Crystal  Case  Method  Remark  Core-level C 1s binding-energy shift (relative to C bonded to H and 2 C in gaseous pyridine, 1.39 and 1.39 Å from its heavy neighbours) [eV]
OH-terminated m-HfO2(-111) (terminal OH: 2.3 nm⁻², bridging OH: 2.3 nm⁻²)  C atom (bonded to H and 2 C; one of 3 alike) of intact adsorbed pyridine, coverage 0.76 per nm²  HSE06 ΔSCF on r2SCAN+rVV10 geometries  not checked against measurements  0.11